Computed values

Compound, Space group, Theory, Result
CuCd2GaTe4, I-42m, a fit to the RPA's screening (on r2SCAN's bands), screening wave vector 1.15 Å⁻¹
BaAu2P4, Fddd, Boltzmann equation in r2SCAN, "fraction of the phonon thermal conductivity carried by interband tunneling at room temperature (r2SCAN BTE) 8.43 %; ratio of largest to smallest principal lattice thermal conductivity at room temperature from the phonon Boltzmann equation at the r²SCAN level 6.23; lattice contribution to the thermal conductivity along the least conducting axis at room temperature, calculated by solving the BTE with the r²SCAN functional 0.70 W m-1 K-1; average phonon broadening relative to mode frequency at room temperature from the BTE with the r2SCAN functional 1.18 %; κl,avg (300 K, phonon BTE, r2SCAN) 3.08 W m-1 K-1"